First-principles data

According to RPBE on rescaled r2SCAN geometries, a free-standing 0.8 nm thick (100) film of AuAl2 (Fm-3m) (5 atomic layers, both faces Al-terminated) (remark: not checked against measurements) has an excess energy over the bulk crystal (0 K, surplus atoms referred to Al metal) of 0.407 eV/atom and an excess energy per nominal surface area (0 K, surplus atoms referred to Al metal) of 1.41 J/m².
According to PBEsol on rescaled r2SCAN geometries, a suspended (100)-oriented film, 1.35 nm in thickness, of hafnium mononitride (Fm-3m) (6-atomic-layer-thick film) (remark: not checked against measurements) has an excess energy over the bulk crystal (0 K) of 0.178 eV/atom and an excess energy per nominal surface area (0 K) of 1.70 J/m².